Simulation summary

Crystal, System, Theory, Remark, "Hirshfeld atomic spin moment, Cs [μB]", Total magnetic moment [μB]
lone Cs atom on a substrate-free pristine 1H-MoTe₂ single layer, at the global energy minimum, r²SCAN+rVV10, the spin state depends on the k-mesh, 0.00, 1